Formula & Space group & System & Functional & Remark & Defect formation energy [eV] \\
\hline
sodium tin antimonide (NaSnSb) & P6$_3$mc & neutral Cu in an interstitial position, 24-atom supercell, referenced to the pure elements & PBE+D3(BJ) & doubtful: it includes the strain energy of another functional's geometry & 0.81 \\